{"formula": "RbLaP2S6", "sg": "P21/c", "xc": "r²SCAN+rVV10", "enthalpy of formation [eV/atom]": -1.21}
{"formula": "yttrium nickel gold germanide (Y2Ni4AuGe3)", "sg": "P-4m2", "xc": "DFT (r2SCAN)", "enthalpy of formation [eV/atom]": -0.61}
{"formula": "Pt3Ga2Ge", "sg": "P21/m", "xc": "DFT (r2SCAN)", "enthalpy of formation [eV/atom]": -0.57}
{"formula": "potassium gold plutonium bromide (KAu2PuBr8)", "sg": "P-1", "xc": "r²SCAN+rVV10", "enthalpy of formation [eV/atom]": -0.98}
{"formula": "C4H12N10O8", "sg": "P-1", "xc": "r²SCAN+rVV10", "enthalpy of formation [eV/atom]": -0.35}
{"formula": "calcium bismuth oxide (Ca2Bi10O17)", "sg": "Cm", "xc": "r²SCAN+rVV10", "enthalpy of formation [eV/atom]": -1.52}
{"formula": "Cs2TeI", "sg": "Cmcm", "xc": "r²SCAN+rVV10", "enthalpy of formation [eV/atom]": -1.37}
{"formula": "Rb2BaPuF8", "sg": "I-4m2", "xc": "r²SCAN+U", "enthalpy of formation [eV/atom]": -3.73}
{"formula": "BeGeBr4", "sg": "Cmcm", "xc": "r²SCAN+rVV10", "enthalpy of formation [eV/atom]": -0.79}
{"formula": "Ca3Co4Ge4", "sg": "I-43m", "xc": "DFT (r2SCAN)", "enthalpy of formation [eV/atom]": -0.44}
{"formula": "calcium copper oxide (CaCu2O4)", "sg": "I41/amd", "xc": "DFT (r2SCAN)", "enthalpy of formation [eV/atom]": -1.36}
{"formula": "VCoRu2", "sg": "P4/mmm", "xc": "DFT (r2SCAN)", "enthalpy of formation [eV/atom]": -0.08}